Relaxed structures from a DFT study of interstitial H in amorphous SnO2

They can include metastable forms and reference structures, such as a clean host or a free molecule. Learned potentials proposed many of the starting structures, and made any amorphous part.

A periodic cell (104 O and 52 Sn atoms), relaxed in r2SCAN:
156
Lattice="12.6216 0 0 0 12.6216 0 0 0 12.6216" pbc="T T T"
O 3.617 1.68 0.114
O 11.217 3.749 0.141
Sn 11.678 5.751 0.519
O 8.748 11.637 0.484
O 12.403 7.646 0.617
Sn 12.423 2.241 0.699
O 9.479 8.415 0.729
O 7.203 7.262 0.906
O 0.953 5.059 0.965
Sn 5.274 6.59 1.225
O 11.195 10.655 1.21
O 2.996 11.466 1.203
O 7.709 1.193 1.414
O 5.373 2.684 1.384
O 11.077 1.044 1.481
Sn 4.808 10.458 1.511
O 6.786 10.143 1.632
Sn 0.164 9.491 1.666
O 4.439 8.366 1.833
O 1.328 2.193 1.916
O 9.035 3.86 1.865
O 5.477 12.395 1.931
Sn 4.002 1.351 2.041
Sn 7.184 3.161 1.982
O 6.182 5.107 2.231
Sn 8.021 8.584 2.207
Sn 7.594 11.925 2.334
O 0.515 11.437 2.433
O 11.117 5.929 2.476
O 3.834 6.065 2.669
O 1.922 9.262 2.68
Sn 11.229 12.218 2.781
O 9.108 10.092 2.88
Sn 1.406 3.826 2.976
O 3.431 3.251 3.119
O 11.821 8.463 3.054
O 11.853 3.463 3.203
Sn 2.31 11.317 3.284
Sn 3.135 7.826 3.399
O 3.009 0.537 3.53
Sn 10.044 4.559 3.493
O 1.334 5.685 3.508
O 4.209 10.426 3.512
O 9.225 12.561 3.489
O 6.603 8.174 3.612
Sn 4.862 4.555 3.687
O 9.125 7.535 3.684
O 6.439 3.145 3.939
Sn 12.399 6.77 4.009
Sn 10.304 9.175 4.232
O 6.935 11.239 4.341
O 11.935 0.672 4.448
O 11.417 10.843 4.409
O 8.354 5.033 4.579
O 9.702 2.947 4.716
O 1.546 7.682 4.817
Sn 5.622 9.611 4.812
Sn 11.689 2.546 5.008
O 1.1 3.13 4.979
O 5.892 5.799 5.049
Sn 7.639 6.884 4.95
O 4.161 8.188 5.018
O 11.305 5.418 5.152
O 1.577 11.506 5.225
O 3.521 4.908 5.354
Sn 8.52 12.149 5.384
O 11.514 8.032 5.484
O 7.607 1.287 5.692
Sn 7.734 3.237 5.657
O 9.136 10.008 5.665
O 4.598 12.522 5.804
Sn 12.165 11.857 6.001
O 6.832 8.349 6.15
Sn 2.714 0.139 6.367
Sn 2.37 3.664 6.43
O 9.011 7.101 6.502
O 10.228 12.458 6.529
Sn 2.13 7.587 6.692
O 0.711 0.77 6.778
O 5.938 3.602 6.815
Sn 4.96 5.46 6.782
Sn 11.009 6.642 6.838
O 5.183 10.07 6.786
O 3.274 2.004 7.008
O 11.214 2.634 6.955
O 2.34 9.401 7.169
O 7.665 11.776 7.246
Sn 8.867 9.001 7.331
Sn 5.667 11.983 7.34
O 0.602 6.459 7.432
O 8.429 4.324 7.474
O 3.952 7.13 7.479
O 0.951 3.682 7.78
O 12.478 10.79 7.8
O 3.657 4.412 7.924
Sn 5.644 8.364 7.88
O 6.343 6.341 7.965
O 2.932 11.908 8.125
O 10.564 8.182 8.154
Sn 0.001 1.952 8.253
O 10.971 5.319 8.301
O 8.81 1.816 8.444
Sn 4.81 2.837 8.418
Sn 9.95 3.418 8.514
O 9.697 10.543 8.5
Sn 9.296 12.555 8.458
O 5.584 1.026 8.562
O 7.385 9.224 8.569
Sn 1.757 10.404 8.712
O 11.244 0.567 9.027
Sn 0.191 5.069 9.17
Sn 7.423 5.109 9.194
O 5.492 11.238 9.223
Sn 11.316 9.691 9.278
O 0.474 8.721 9.437
O 11.721 3.267 9.582
O 1.107 1.176 9.693
O 5.899 3.959 9.807
O 5.415 8.643 9.846
O 1.996 5.035 9.921
O 8.969 4.177 10.15
O 8.181 12.111 10.14
O 7.796 6.731 10.236
O 2.833 9.562 10.247
O 3.971 2.286 10.264
Sn 6.985 10.342 10.253
Sn 5.141 0.22 10.435
O 0.954 11.204 10.415
Sn 12.233 12.619 10.645
O 10.814 11.27 10.864
O 3.268 12.427 10.953
O 12.406 6.044 11.08
Sn 3.995 8.17 11.138
O 11.021 8.754 11.101
Sn 2.284 1.625 11.262
O 6.311 1.573 11.344
Sn 0.398 8.022 11.342
O 8.301 9.316 11.307
O 9.405 1.826 11.7
O 2.29 7.177 11.692
O 6.249 11.638 11.712
O 1.171 3.154 11.831
Sn 5.252 3.196 11.934
Sn 2.058 5.042 11.892
O 5.161 6.829 11.918
Sn 8.486 7.316 11.936
Sn 2.509 10.843 11.882
Sn 7.956 0.515 12.009
O 0.578 0.64 12.246
Sn 9.218 3.748 12.171
O 4.274 9.835 12.267
O 9.718 5.771 12.401
Sn 9.945 10.153 12.354
O 3.921 4.574 12.451
O 1.055 9.651 12.496
O 7.193 3.856 12.559
